Calculated properties

- the reaction C2* → 2 C* on Rh(100): RPBE//rev-vdW-DF2 forward barrier Ea,fwd, referenced to the adsorbed reactant 0.85 eV
- amorphous In-Ga mixed oxide with a molar In-to-Ga ratio of 1:1, O atom (of a hydroxyl; neighbours Ga at 2.03 Å (which has 5 O), Ga at 2.10 Å (5 O), In at 2.31 Å (6 O); H at 0.971 Å; 0.97 Å from the defect) at interstitial H (charge +1; as a hydroxyl; nearest metals Ga at 2.5 Å, In at 2.6 Å, Ga at 2.6 Å, Ga at 2.7 Å and In at 2.8 Å), smeared by 1 eV, energy axis anchored to the peak position measured for ZnO: r2SCAN with a full core hole (remark: such values missed their lab check; a learned potential made the glass; includes a lasting rearrangement of the glass) X-ray absorption onset E_onset at the O K edge (0.25 Mb criterion) 533.61 eV, intensity-weighted mean energy of the O K-edge absorption (528–548 eV) 539.74 eV, energy of the 1st of 3 peaks in the oxygen K-edge X-ray absorption spectrum 536.2 eV, O K-edge XAS peak position (peak 2 of 3) 538.8 eV, energy of the 3rd of 3 absorption maxima at the oxygen K edge 542.6 eV
- MgZnSe2 (space group P-4m2), As on Se's site, an ordered alloy: r2SCAN+rVV10 with HSE06 band edges (remark: a further charge may be stable; this method missed its lab check) lowest thermodynamically stable charge state -1 e
- ZnGaInO₄ (space group P2/m), Si-vacancy pair (Si_Ga–V_In), ordered cation arrangement, at the In site with 6 O nearest neighbours, mean distance 2.19 Å, net magnetization 2 μB in charge state +2 and 1 μB in charge state +1: HSE06 (remark: the same atoms are lower as another defect; such values missed their lab check) effective mode energy in charge state +2, one-dimensional +2/+1 configuration coordinate 27 meV, lattice relaxation energy in charge state +1, starting from the relaxed structure of charge state +2 1.22 eV, Huang–Rhys factor on the q = +1 potential energy surface, starting from the q = +2 structure 34, effective mode energy in charge state +1, one-dimensional +2/+1 configuration coordinate 32 meV, full width at half maximum of the emission band at 0 K for electron capture at charge +2 0.51 eV
- F-terminated wurtzite ZnO(101̄0) with 11.9 F/nm², ligand transfer F* + WCl6 → Cl* + WFCl5, which hands Cl to a top Zn atom (originally bonded to 4 F and 1 O), surface unit cell of 1.34 nm²: transition-state theory on r2SCAN+rVV10 (remark: this method missed its lab check on barriers; the surface is metastable, as it has a lower form) log10 of the rate of passing over the activation barrier in s⁻¹ per available site, gas reactant at 1 Torr, 150 °C 0.6, log10 of the rate of passing over the activation barrier in s⁻¹ per available site, gas reactant at 1 Torr, 250 °C 0.6, log10 of the rate of passing over the activation barrier in s⁻¹ per available site, gas reactant at 1 Torr, 350 °C 0.7, log10 of the unimolecular rate constant in s⁻¹ at 150 °C, adsorbed state to transition state 5.6, log10 of the unimolecular rate constant in s⁻¹ at 250 °C, adsorbed state to transition state 6.9, log10 of the unimolecular rate constant in s⁻¹ at 350 °C, adsorbed state to transition state 7.8
- model 4 of a normal C-C bond with 2 extra H atoms near the SiO₂/polar 4H-SiC interface, 1.1 Å deep in 4H-SiC, interface 1, Si-face (0001) 4H-SiC/SiO₂: HSE06 (remark: one site in one model; a metastable level; this method missed its lab check) Et − Ev (-1/-2), 4H-SiC 2.58 eV
- bare Pd(111), reaction MoCl5 → MoCl4* + Cl* (dissociative adsorption), 1.05 nm² cell: r2SCAN+rVV10 (remark: this method missed its lab check on barriers; r2SCAN+rVV10's magnetism here may be an artefact) activation energy with respect to the adsorbed reactant 0.13 eV, ΔE‡ measured from the infinitely separated reactants -3.78 eV, reverse barrier 0.19 eV
- otherwise clean pseudomorphic Si₀.₅Ge₀.₅(001)-2×1 on Si (−2.0% in-plane strain), reaction SiHCl* → SiH* + Cl* (decomposition of an adsorbed fragment; the group's Cl moves to a surface Si atom that is two bonds from its site) bridging the two atoms of one dimer (Si and Si), surface cell area 2.36 nm²: r2SCAN+rVV10 (remark: not checked against measurements; one random arrangement of the alloy) reaction energy (ΔE_rxn) 0.01 eV
- TaN (space group P6̄2m), ε-phase, [0001] tension, all other stress components relaxed: r2SCAN separation of the tantalum–nitrogen neighbours most extended by the load at 12.5% applied tensile strain 2.262 Å, separation of the tantalum–nitrogen neighbours most extended by the load at 15% applied tensile strain 2.283 Å, separation of the tantalum–nitrogen neighbours most extended by the load at 17.5% applied tensile strain 2.307 Å
- amorphous 1:3:2 indium-gallium-zinc oxide, O atom (bonded to 1 Ga and 3 Zn; 3.65 Å from the defect) at an O vacancy (charge 0; the missing O was bonded to 2 Ga and 1 Zn; nearest metals Ga at 1.5 Å, Ga at 1.6 Å, Zn at 1.9 Å, Ga at 3.5 Å and Zn at 3.5 Å): r2SCAN (remark: not checked against measurements; a learned potential made the glass; with the core hole its sign may differ) initial-state ΔBE(O 1s) vs. the O mean in the defect-free film -0.37 eV, initial-state O 1s core-level shift (CLS) from the same atom's binding energy in the pristine structure -0.01 eV
- Na₂Si₂O₅ glass, one triplet O2 molecule, at one cell's bottleneck, in a ring of 4 Na, 2 Si and 6 O atoms, centred 1.42 Å from the nearest atom of the undisturbed glass, closest contact O to O 2.56 Å: r2SCAN on r2SCAN+rVV10 geometries (remark: not checked against measurements; a learned potential made the glass; bonds of the glass change; the search can miss sites where the gas takes an electron or reacts) permeation barrier (highest point on the lowest-barrier path through the glass, relative to the free gas) 1.01 eV, migration barrier from the lowest-energy site to the highest saddle point on the most favorable path through the glass 1.12 eV
- reaction CH₃CH₂I* → CH₂CH₂I* + H* on Ru(0001) precovered with 1.3 DMBD per nm², 1.59 nm² cell, dmbd: 2,3-dimethylbutadiene: harmonic transition-state theory on optB88-vdW//rev-vdW-DF2 (remark: the same calculation in rev-vdW-DF2 missed its lab check on clean surfaces' barriers; any barrier to entering the layer is left out; may be too fast, as any rise to the separated fragments isn't counted; a reactant or product has no intact minimum; further bonds break past the saddle) base-10 logarithm of the reaction probability per incident gas molecule at 300 °C, if not blocked by the layer 0.0
- o-HfO₂ (space group Pca2₁), Sc-Zr pair (Sc_Hf–Zr_Hf), charge 0, spin 1/2, about C1 symmetry, nucleus: O with 1 Sc at 2.16 Å and 2 Hf at 2.24 to 2.25 Å, with the most spin: HSE06 (remark: the electron may be partly the host's own) p contribution to the site's PAW-sphere spin magnetisation 0.664 electrons
- amorphous Ga-Zn mixed oxide with a molar Ga-to-Zn ratio of 1:1, Zn atom (bonded to 4 O; 2.80 Å from the defect) at an O vacancy (charge +2; the missing O was bonded to 1 Ga and 3 Zn; nearest metals Ga at 2.2 Å, Zn at 2.7 Å, Zn at 2.8 Å, Zn at 2.8 Å and Zn at 3.1 Å): HSE06 on r2SCAN geometries (remark: such values missed their lab check; a learned potential made the glass; includes a lasting rearrangement of the glass) C_Q(⁶⁷Zn) -13.3 MHz
- Aurivillius-phase SrBi2Ta2O9 (space group Cmc21), Fe on Ta's site: HSE06 nearest-neighbor Fe-O distance (charge state -3) 2.00 Å, off-center displacement of Fe (charge state -3) 0.06 Å
- breaking of the Zr-O bond by HF(aq) in zirconium silicate modeled as the cluster ZrF₃-OSi(OH)₃, 3 additional explicit H₂O, etchant at 1 mol L⁻¹, path starting with binding of the new group at the metal center: r2SCAN-D4/SMD//B3LYP-D4 (remark: this method missed its lab check; the metal has fewer neighbors than in many solids, so may react far more easily than its film; the metal may hold too few waters; ωB97M-V's barriers on metals are below measured ones; forms with a further bridge, which can be much lower, were left out) Gibbs free energy barrier at 25 °C (largest rise from the reactants or any preceding minimum) 36.0 kJ mol⁻¹, log10 of the Eyring rate constant per bond (s⁻¹) at 25 °C and 1 M etchant 6.5